First-principles data

GGA-PBEsol predicts that monoclinic MgNi2O3 [No. 12] (remark: doubtful: two programs disagree under PBEsol) has a formation energy of -1.4 eV/atom.
GGA-PBEsol predicts that rhombohedral Ca3Sn2GeF18 [No. 155] has a formation energy of -3.1 eV/atom.
PBEsol+D3(BJ) gives orthorhombic Sb2O2Se [No. 71] a formation energy of -0.7 eV/atom.
WC predicts that TaMnGe [P-62m] (remark: doubtful: it includes the strain energy of another functional's geometry) has a formation energy of -0.3 eV/atom.
optB86b-vdW gives orthorhombic FeAlSi2 [No. 63] (remark: doubtful: it includes the strain energy of another functional's geometry) a formation energy of -0.3 eV/atom.
OFR2 gives tetragonal ordered Hf2Pt2Al0.5In0.5Sb [No. 82] a formation energy of -1.0 eV/atom.
N12 predicts that BeCu3O4 [P-43m] has a formation energy of -0.9 eV/atom.
rVV10 gives C3H9ClPb [P21/m] a formation energy of -0.2 eV/atom.